We ran r2SCAN on Fe4ZrP12 (space group #204) and found that its interband ε2 (3 eV) is 16 and its interband ε2 (5 eV) is 20.

We ran r2SCAN on Au6Mg8Sc (space group #148) and found that its interband ε2 (0.5 eV) is 71, its interband ε2 (0.75 eV) is 37, its interband ε2 (1 eV) is 27, its interband ε2 (1.25 eV) is 29, its interband ε2 (1.5 eV) is 24 and its interband ε2 (2 eV) is 21.

When MoPt2-type Pt2V (space group #71) is calculated with r2SCAN, the interband ε2 (3 eV) is 26 and the interband ε2 (5 eV) is 7.1.

When ordered YAu2In0.5Al1.5 (space group #115) is calculated with r2SCAN, the interband ε2 (0.5 eV) is 60, the interband ε2 (0.75 eV) is 32, the interband ε2 (1 eV) is 19, the interband ε2 (1.25 eV) is 17, the interband ε2 (1.5 eV) is 19 and the interband ε2 (2 eV) is 9.7.

We ran r2SCAN on Sr2Zn4Ge3Bi (space group #115) and found that its interband ε2 (0.5 eV) is 20, its interband ε2 (0.75 eV) is 12, its interband ε2 (1 eV) is 11, its interband ε2 (1.25 eV) is 12, its interband ε2 (1.5 eV) is 12 and its interband ε2 (2 eV) is 22.

When ScPd6Tl (space group P4/mmm) is calculated with r2SCAN, the interband ε2 (3 eV) is 15 and the interband ε2 (5 eV) is 6.3.

We ran r2SCAN on Pd3MoHf4 (space group #123) and found that its interband ε2 (3 eV) is 9.7 and its interband ε2 (5 eV) is 13.

We ran r2SCAN on SnRh3La2Ge4 (space group #115) and found that its interband ε2 (0.5 eV) is 54, its interband ε2 (0.75 eV) is 37, its interband ε2 (1 eV) is 26, its interband ε2 (1.25 eV) is 23, its interband ε2 (1.5 eV) is 20 and its interband ε2 (2 eV) is 17.